First-principles data

H-decorated V_N near the interface between Si₃N₄ and the polar Al₀.₂₅Ga₀.₇₅N surfaces, depth 1.4 Å in a-Si₃N₄ from interface 2 with the N face (0001̄) of Al₀.₂₅Ga₀.₇₅N / DFT-HSE06 (remark: one site in one model; the passivant doesn't stay bonded at the defect; its depth differs with its charge; not checked against measurements) / E_bind(H) referenced to H interstitial 5.7 Å deep in a-Si₃N₄, EF = EV of Al₀.₂₅Ga₀.₇₅N, positive for binding: 1.34 eV